Simulation summary

Calculations on the (10-10) facet of SnPb2S2Se in P-3m1, no. 164 (film thickness 10.9 Å) with PBEsol yield a surface energy of 0.39 J/m².